## Sn4GeTe5 in I4
DFT-HSE06 results
computed band gap: 0.70 eV